DFT results

r²SCAN predicts that a neutral native Ag interstitial (Ag_{i}) in SrAg6Zn6 intermetallic (space group C2/m) (supercell size: 26 atoms) has a largest shift of a host atom of 1.890 Å.
SCAN+rVV10 gives neutral interstitial Cu (Cu_{i}) in US2O9 (space group P-1) (24-atom cell, chemical potentials of the pure elements) (remark: doubtful: it includes the strain energy of another functional's geometry) a formation energy of 0.62 eV.